Computed values

With r²SCAN+rVV10, we obtain for monoclinic Cs₂N₂F [C2/m, monoclinic] a shortest N–N bond length of 1.16 Å and a Cs–F nearest-neighbor distance of 2.96 Å.
Calculations on La6N4Te [Cmcm] with r²SCAN yield a La–N nearest-neighbor distance of 2.46 Å and a La–Te nearest-neighbor distance of 3.21 Å.
With r²SCAN+rVV10, we obtain for Sr6PtAs2N [P21/c] a Sr–N nearest-neighbor distance of 2.58 Å, a Sr–Pt nearest-neighbor distance of 2.95 Å and a Sr–As nearest-neighbor distance of 3.11 Å.
Calculations on Ca3NS [C2/c] with r²SCAN yield a Ca–N nearest-neighbor distance of 2.40 Å and a Ca–S nearest-neighbor distance of 2.71 Å.